Simulation summary

In$_4$AlN$_4$As in R3m by MACE-MPA-0 (machine-learned potential) → bulk modulus 96 GPa
Cd$_4$SSe$_3$ in Pmm2 by PBEsol → bulk modulus 54 GPa